| Formula | Space group | Method | Result |
|---|---|---|---|
| AgHfMgSc | P4mm, no. 99 | r2SCAN | unscreened plasma energy of free electrons 3.93 eV; least unscreened plasma energy over polarisations 2.96 eV; lowest plasmon 12.23 eV; plasmonic quality −ε1/ε2 at 633 nm 0.51; sunlight absorbed by an opaque piece 38 %; daylight through a 10 nm film 25 % |
| PdNiY2 | Pmc2_1, no. 26 | r2SCAN | unscreened plasma energy of free electrons 3.61 eV; least unscreened plasma energy over polarisations 2.90 eV; lowest plasmon 12.17 eV; plasmonic quality −ε1/ε2 at 633 nm 0.15; sunlight absorbed by an opaque piece 41 %; daylight through a 10 nm film 27 % |
| RuCrVSi | F-43m, no. 216 | r2SCAN | unscreened plasma energy of free electrons 3.39 eV; lowest plasmon 20.92 eV; sunlight absorbed by an opaque piece 47 %; daylight through a 10 nm film 12 %; mean interband ε2 from 800 to 2500 nm 19 |
| Ir3Se8 | R-3, no. 148 | r2SCAN | unscreened plasma energy of free electrons 2.18 eV; least unscreened plasma energy over polarisations 1.12 eV; sunlight absorbed by an opaque piece 59 %; daylight through a 10 nm film 26 %; mean interband ε2 from 800 to 2500 nm 5.2 |
| ScZrPd2 | Cmcm | r2SCAN | unscreened plasma energy of free electrons 3.78 eV; least unscreened plasma energy over polarisations 2.90 eV; lowest plasmon 11.68 eV; plasmonic quality −ε1/ε2 at 633 nm 0.47; sunlight absorbed by an opaque piece 42 %; daylight through a 10 nm film 42 % |
| Rh5Zr4Mg | P4/mmm, no. 123 | r2SCAN | unscreened plasma energy of free electrons 4.74 eV; least unscreened plasma energy over polarisations 3.02 eV; lowest plasmon 11.72 eV; plasmonic quality −ε1/ε2 at 633 nm 0.16; sunlight absorbed by an opaque piece 42 %; daylight through a 10 nm film 37 % |
| Ni2ZrScSb2 | I-42d, no. 122 | r2SCAN | unscreened plasma energy of free electrons 3.49 eV; least unscreened plasma energy over polarisations 3.27 eV; lowest plasmon 0.88 eV; width of clear window above plasmon 0.00 eV; sunlight absorbed by an opaque piece 58 %; daylight through a 10 nm film 26 % |
| CuNi2Ta | I4/mmm, no. 139 | r2SCAN | unscreened plasma energy of free electrons 2.63 eV; least unscreened plasma energy over polarisations 2.21 eV; lowest plasmon 15.28 eV; sunlight absorbed by an opaque piece 46 %; daylight through a 10 nm film 16 %; width of hyperbolic range 0.00 eV |
| PtY6P2Se3 | C2/m, no. 12 | r2SCAN | unscreened plasma energy of free electrons 2.63 eV; least unscreened plasma energy over polarisations 2.04 eV; lowest plasmon 16.08 eV; sunlight absorbed by an opaque piece 59 %; daylight through a 10 nm film 65 %; width of hyperbolic range 0.00 eV |
| La4CuAg | P4/mmm | r2SCAN | unscreened plasma energy of free electrons 3.77 eV; least unscreened plasma energy over polarisations 2.86 eV; lowest plasmon 10.88 eV; plasmonic quality −ε1/ε2 at 633 nm 0.44; sunlight absorbed by an opaque piece 38 %; daylight through a 10 nm film 27 % |
| Ga5Pd2Mg | Immm, no. 71 | r2SCAN | unscreened plasma energy of free electrons 5.81 eV; least unscreened plasma energy over polarisations 4.86 eV; lowest plasmon 14.45 eV; plasmonic quality −ε1/ε2 at 633 nm 0.62; sunlight absorbed by an opaque piece 29 %; daylight through a 10 nm film 19 % |
| TiAl3N4 | Pm-3m, no. 221 | r2SCAN | unscreened plasma energy of free electrons 4.58 eV; lowest plasmon 1.87 eV; width of clear window above plasmon 2.02 eV; sunlight absorbed by an opaque piece 48 %; daylight through a 10 nm film 97 %; mean interband ε2 from 800 to 2500 nm 0.09 |
| Bi4SnSc5 | I4/m, no. 87 | r²SCAN+rVV10 | unscreened plasma energy of free electrons 3.06 eV; lowest plasmon 15.15 eV; sunlight absorbed by an opaque piece 53 %; daylight through a 10 nm film 28 %; width of hyperbolic range 0.00 eV; mean interband ε2 from 800 to 2500 nm 21 |
| Ni2WSi3 | Pmc2_1, no. 26 | r2SCAN | unscreened plasma energy of free electrons 3.62 eV; least unscreened plasma energy over polarisations 1.59 eV; lowest plasmon 21.09 eV; sunlight absorbed by an opaque piece 51 %; daylight through a 10 nm film 26 %; width of hyperbolic range 0.49 eV |
| Ga2Ru2La | I4/mmm, no. 139 | r2SCAN | unscreened plasma energy of free electrons 3.62 eV; least unscreened plasma energy over polarisations 2.89 eV; lowest plasmon 14.16 eV; plasmonic quality −ε1/ε2 at 633 nm 0.08; sunlight absorbed by an opaque piece 38 %; daylight through a 10 nm film 17 % |
| Ti4Sc2Si3N3 | C2/c, no. 15 | r2SCAN | unscreened plasma energy of free electrons 3.17 eV; least unscreened plasma energy over polarisations 2.15 eV; lowest plasmon 15.84 eV; plasmonic quality −ε1/ε2 at 633 nm 0.03; sunlight absorbed by an opaque piece 42 %; daylight through a 10 nm film 27 % |